Simulation summary

When B on Ga's site next to interstitial N in wurtzite GaN (P63mc) (charge +1, Cs symmetry, local vibrational mode: the highest of 8, mainly a stretch of N-N) is calculated with DFT-r2SCAN, the share of the mode's kinetic energy (on the defect's N) is 0.51, the share of the mode's kinetic energy (on an N 1.27 Å from the defect's N) is 0.48 and the angle of the motion from the c axis (for the defect's N) is 67 degrees.